{"formula": "amorphous InGaZnO4", "case": "O atom (bonded to 3 Ga and 1 Zn; 3.68 Å from the defect) at an O vacancy holding two H (charge 0; as two H on metals; the missing O was bonded to 2 In, 1 Ga and 1 Zn; nearest metals Ga at 2.1 Å, In at 2.2 Å, Zn at 2.3 Å, In at 2.5 Å and Zn at 3.2 Å)", "xc": "r²SCAN", "remark": "such values missed their lab check; a learned potential made the glass", "¹⁷O QCC (C_Q) [MHz]": -3.15, "EFG asymmetry parameter η": 0.26}